{"compound": "tetragonal Mn₂Rb₃F₇", "space_group": "I4/mmm, no. 139", "method": "r2SCAN+U+rVV10", "ρ_calc [g/cm3]": 4.21, "E_compound − E_competing phases [meV atom⁻¹]": 0}